{"formula": "CsCl-type NpTe(110)", "case": "13.1-Å-thick slab", "xc": "DFT (PBEsol)", "mean nearest-neighbour distance [Å]": 3.150, "extent of the slab's atomic coordinates along the surface normal [Å]": 10.80, "closest atom–atom distance [Å]": 3.076}
{"formula": "Al2Zn3Ag3(010)", "sg": "C2/m", "case": "6.9-Å-thick slab", "xc": "r2SCAN meta-GGA", "mean nearest-neighbour distance [Å]": 2.674, "extent of the slab's atomic coordinates along the surface normal [Å]": 4.832, "closest atom–atom distance [Å]": 2.574}
{"formula": "Fe(10-10)", "sg": "P6/mmm", "case": "4.5-Å-thick slab", "xc": "DFT (PBEsol)", "mean nearest-neighbour distance [Å]": 2.377, "extent of the slab's atomic coordinates along the surface normal [Å]": 3.462}
{"formula": "W5V4(100)", "sg": "I4/mmm", "case": "9.2-Å-thick slab", "xc": "r2SCAN meta-GGA", "mean nearest-neighbour distance [Å]": 2.615, "extent of the slab's atomic coordinates along the surface normal [Å]": 7.587, "closest atom–atom distance [Å]": 2.587}
{"formula": "AlAg3(001)", "sg": "C2/c", "case": "4.7-Å-thick slab", "xc": "r2SCAN meta-GGA", "mean nearest-neighbour distance [Å]": 2.817, "extent of the slab's atomic coordinates along the surface normal [Å]": 2.585, "closest atom–atom distance [Å]": 2.811}
{"formula": "TiHfB4(100)", "sg": "I-4m2", "case": "6.4-Å-thick slab", "xc": "r2SCAN meta-GGA", "mean nearest-neighbour distance [Å]": 1.949, "extent of the slab's atomic coordinates along the surface normal [Å]": 5.012, "closest atom–atom distance [Å]": 1.697}
{"formula": "TaHf5C6", "case": "(010) surface slab, t_film ≈ 15 Å, surface ∥ parent {110}_cubic, outermost C → Si", "xc": "DFT (PBEsol)", "mean nearest-neighbour distance [Å]": 2.254, "thickness t measured between outermost atomic centres [Å]": 14.72, "nearest-neighbour separation between a substitutional atom and the host film [Å]": 2.527}
{"formula": "Co8N(111)", "sg": "Fm-3m", "case": "8.2-Å-thick slab", "xc": "DFT (PBEsol)", "mean nearest-neighbour distance [Å]": 1.969, "extent of the slab's atomic coordinates along the surface normal [Å]": 6.114, "closest atom–atom distance [Å]": 1.817}
{"formula": "Au2Ca5(001)", "sg": "C2/c", "case": "11.4-Å-thick slab", "xc": "r2SCAN meta-GGA", "mean nearest-neighbour distance [Å]": 2.961, "extent of the slab's atomic coordinates along the surface normal [Å]": 10.10, "closest atom–atom distance [Å]": 2.820}
{"formula": "TiZrSiGe(010)", "sg": "Pm", "case": "16.6-Å-thick slab", "xc": "r2SCAN meta-GGA", "mean nearest-neighbour distance [Å]": 2.561, "extent of the slab's atomic coordinates along the surface normal [Å]": 15.14, "closest atom–atom distance [Å]": 2.450}
{"formula": "InSc2N3(100)", "sg": "P4/nmm", "case": "6.4-Å-thick slab", "xc": "r2SCAN meta-GGA", "mean nearest-neighbour distance [Å]": 2.129, "extent of the slab's atomic coordinates along the surface normal [Å]": 4.864, "closest atom–atom distance [Å]": 2.083}
{"formula": "RhIrGe4(110)", "sg": "I41/amd", "case": "8.3-Å-thick slab", "xc": "r2SCAN meta-GGA", "mean nearest-neighbour distance [Å]": 2.501, "extent of the slab's atomic coordinates along the surface normal [Å]": 6.303, "closest atom–atom distance [Å]": 2.479}
{"formula": "Ni2Ir8V(100)", "sg": "C2/m", "case": "6.5-Å-thick slab", "xc": "r2SCAN meta-GGA", "mean nearest-neighbour distance [Å]": 2.542, "extent of the slab's atomic coordinates along the surface normal [Å]": 5.482, "closest atom–atom distance [Å]": 2.499}
{"formula": "HfSr2Te4(100)", "sg": "Pbam", "case": "8.2-Å-thick slab", "xc": "HSE06 hybrid DFT", "mean nearest-neighbour distance [Å]": 2.957, "extent of the slab's atomic coordinates along the surface normal [Å]": 7.569, "closest atom–atom distance [Å]": 2.748}
{"formula": "Cr2ScTe4(010)", "sg": "C2/m", "case": "9.9-Å-thick slab", "xc": "r2SCAN meta-GGA", "mean nearest-neighbour distance [Å]": 2.722, "extent of the slab's atomic coordinates along the surface normal [Å]": 8.700, "closest atom–atom distance [Å]": 2.643}
{"formula": "CuSn2", "sg": "Fm-3m", "case": "(111) surface, 11.1 Å film", "xc": "r2SCAN meta-GGA", "mean nearest-neighbour distance [Å]": 2.746, "extent of the slab's atomic coordinates along the surface normal [Å]": 9.263, "closest atom–atom distance [Å]": 2.711}
{"formula": "ZrV2Ru3", "sg": "P4/mmm", "case": "(110) surface, 6.3 Å film", "xc": "r2SCAN meta-GGA", "mean nearest-neighbour distance [Å]": 2.554, "extent of the slab's atomic coordinates along the surface normal [Å]": 4.795, "closest atom–atom distance [Å]": 2.479}
{"formula": "Ta2Ti3C4(001)", "sg": "C2/m", "case": "19.6-Å-thick slab", "xc": "r2SCAN meta-GGA", "mean nearest-neighbour distance [Å]": 2.099, "extent of the slab's atomic coordinates along the surface normal [Å]": 18.02, "closest atom–atom distance [Å]": 2.017}
{"formula": "PdRu4Si5(110)", "sg": "P4/mmm", "case": "8.3-Å-thick slab", "xc": "r2SCAN meta-GGA", "mean nearest-neighbour distance [Å]": 2.451, "extent of the slab's atomic coordinates along the surface normal [Å]": 6.375, "closest atom–atom distance [Å]": 2.363}
{"formula": "Ni7Ti6(10-11)", "sg": "R-3m", "case": "4.0-Å-thick slab", "xc": "r2SCAN meta-GGA", "mean nearest-neighbour distance [Å]": 2.389, "extent of the slab's atomic coordinates along the surface normal [Å]": 3.416, "closest atom–atom distance [Å]": 2.322}
{"formula": "ZrSeTe", "sg": "C2/m", "case": "2D sheet, 1L", "xc": "r2SCAN+D3(BJ)", "mean nearest-neighbour distance [Å]": 2.754, "thickness t measured between outermost atomic centres [Å]": 3.618, "unit-cell edge length a [Å]": 3.903, "length of lattice vector b [Å]": 6.747}
{"formula": "AlPt5(10-10)", "sg": "P-62m", "case": "16.6-Å-thick slab", "xc": "r2SCAN meta-GGA", "mean nearest-neighbour distance [Å]": 2.648, "extent of the slab's atomic coordinates along the surface normal [Å]": 15.15, "closest atom–atom distance [Å]": 2.474}
{"formula": "ZnBaGe(11-20)", "sg": "P63/mmc", "case": "6.6-Å-thick slab", "xc": "r2SCAN meta-GGA", "mean nearest-neighbour distance [Å]": 2.741, "extent of the slab's atomic coordinates along the surface normal [Å]": 4.664, "closest atom–atom distance [Å]": 2.407}
{"formula": "Ti8Nb", "sg": "I4/mmm", "case": "(001) surface, 4.0 Å film", "xc": "r2SCAN meta-GGA", "mean nearest-neighbour distance [Å]": 2.715, "extent of the slab's atomic coordinates along the surface normal [Å]": 1.821, "closest atom–atom distance [Å]": 2.708}
{"formula": "SnCuZr(11-20)", "sg": "P-6m2", "case": "4.4-Å-thick slab", "xc": "r2SCAN meta-GGA", "mean nearest-neighbour distance [Å]": 2.749, "extent of the slab's atomic coordinates along the surface normal [Å]": 2.959, "closest atom–atom distance [Å]": 2.743}
{"formula": "PdCs2S2(100)", "sg": "Cmc21", "case": "5.5-Å-thick slab", "xc": "r2SCAN meta-GGA", "mean nearest-neighbour distance [Å]": 2.743, "extent of the slab's atomic coordinates along the surface normal [Å]": 4.977, "closest atom–atom distance [Å]": 2.152}
{"formula": "YZrAs", "sg": "P4/nmm", "case": "(100) surface, 4.1 Å film", "xc": "r2SCAN meta-GGA", "mean nearest-neighbour distance [Å]": 2.815, "extent of the slab's atomic coordinates along the surface normal [Å]": 2.138, "closest atom–atom distance [Å]": 2.810}
{"formula": "Al2AgV(110)", "sg": "P4/mmm", "case": "3.9-Å-thick slab", "xc": "r2SCAN meta-GGA", "mean nearest-neighbour distance [Å]": 2.615, "extent of the slab's atomic coordinates along the surface normal [Å]": 2.193, "closest atom–atom distance [Å]": 2.412}
{"formula": "CoAc4Cl5(100)", "sg": "Immm", "case": "4.0-Å-thick slab", "xc": "r2SCAN meta-GGA", "mean nearest-neighbour distance [Å]": 2.769, "extent of the slab's atomic coordinates along the surface normal [Å]": 2.623, "closest atom–atom distance [Å]": 2.483}
{"formula": "HfCoAl", "sg": "P-62m", "case": "(10-10) surface, 5.9 Å film", "xc": "r2SCAN meta-GGA", "mean nearest-neighbour distance [Å]": 2.459, "extent of the slab's atomic coordinates along the surface normal [Å]": 4.437, "closest atom–atom distance [Å]": 2.333}
{"formula": "Ag", "sg": "Fm-3m", "case": "(311) surface, 12.2 Å film", "xc": "r2SCAN meta-GGA", "mean nearest-neighbour distance [Å]": 2.848, "extent of the slab's atomic coordinates along the surface normal [Å]": 10.93, "closest atom–atom distance [Å]": 2.822}
{"formula": "Ga2Au2MgSr(10-10)", "sg": "P-3m1", "case": "3.9-Å-thick slab", "xc": "r2SCAN meta-GGA", "mean nearest-neighbour distance [Å]": 2.675, "extent of the slab's atomic coordinates along the surface normal [Å]": 3.007, "closest atom–atom distance [Å]": 2.470}